Compound & Space group & System & Theory & Remark & Result \\
\hline
Sr$_3$MgPtO$_6$ & R$\bar{3}$c & -0.8% uniaxial strain along [1-100] & LDA & - & total energy per atom referenced to zero strain 0.526 meV/atom; uniaxial tensile stress (negative in compression) -1.447 GPa \\
Sb2Se2Te & R-3m & +3% biaxial strain in the (0001) plane, other dimensions held & LDA & - & total energy per atom referenced to zero strain 16.91 meV/atom; mean in-plane stress (negative in compression) 3.217 GPa \\
GeSi$_3$ & P3m1 & +2.4% biaxial strain in the (0001) plane, other dimensions held & PBEsol & - & total energy per atom referenced to zero strain 15.90 meV/atom; mean in-plane stress (negative in compression) 4.876 GPa \\
MgSc7 & P-6m2 & +1.2% biaxial strain in the (0001) plane & PET-OMat-S (machine-learned potential) & - & total energy per atom referenced to zero strain 2.151 meV/atom; mean in-plane stress (negative in compression) 1.149 GPa \\
YScTa$_2$O$_8$ & P2 & -1% uniaxial strain along [010] & r2SCAN & doubtful: it includes the strain energy of another functional's geometry & total energy per atom referenced to zero strain 1.081 meV/atom \\
zinc-blende ZnS & F-43m & +2.4% biaxial strain in the (001) plane & PET-OMAD-S (machine-learned potential) & - & total energy per atom referenced to zero strain 5.955 meV/atom; mean in-plane stress (negative in compression) 2.044 GPa \\
In2GaAl2As5 & R3m & -3% biaxial strain in the (11-20) plane, other dimensions held & CHGNet 0.3.0 (machine-learned potential) & - & total energy per atom referenced to zero strain 15.48 meV/atom; mean in-plane stress (negative in compression) -3.489 GPa \\
Sr$_2$HfSnO$_6$ & I4/m & +1.5% biaxial strain in the (001) plane & PBEsol & - & total energy per atom referenced to zero strain 5.051 meV/atom; mean in-plane stress (negative in compression) 4.220 GPa \\
ReNbS$_2$Te$_2$ & - & 2D slab, +1.2% biaxial strain in its plane & SevenNet-0 (machine-learned potential) & - & total energy per atom referenced to zero strain 2.127 meV/atom; average in-plane stress (tensile positive) 0.816 N/m \\
Ge5Si9 & R3m & +0.5% biaxial strain in the (10-10) plane & PET-MAD-S 1.6 (machine-learned potential) & - & total energy per atom referenced to zero strain 0.545 meV/atom; mean in-plane stress (negative in compression) 0.836 GPa \\
δ-MoN & P6$_3$mc & -1.2% biaxial strain in the (0001) plane & PET-MAD-S 1.6 (machine-learned potential) & - & total energy per atom referenced to zero strain 3.928 meV/atom; mean in-plane stress (negative in compression) -5.348 GPa \\
beta-quartz SiO$_2$ & - & +1% biaxial strain in the (10-10) plane & rigid-ion Morse (force field) & - & total energy per atom referenced to zero strain 1.836 meV/atom; mean in-plane stress (negative in compression) 2.113 GPa \\
RuCoSi$_2$ & P2$_1$ & +3.6% shear strain between [010] and [100] & PET-OMat-S (machine-learned potential) & - & total energy per atom referenced to zero strain 5.306 meV/atom; τ 3.868 GPa \\
HfGeSi$_2$O$_8$ & Imm2 & -1% biaxial strain in the (001) plane & PET-MAD-S 1.6+D3(BJ) (machine-learned potential) & - & total energy per atom referenced to zero strain 2.612 meV/atom; mean in-plane stress (negative in compression) -4.566 GPa \\
InAl$_3$O$_6$ & Cm & +1% biaxial strain in the (001) plane & PBE & - & total energy per atom referenced to zero strain 2.167 meV/atom; mean in-plane stress (negative in compression) 3.178 GPa \\
HfTiVN$_3$ & P3m1 & -0.8% biaxial strain in the (10-10) plane & PET-OMat-S (machine-learned potential) & - & total energy per atom referenced to zero strain 1.816 meV/atom; mean in-plane stress (negative in compression) -3.646 GPa \\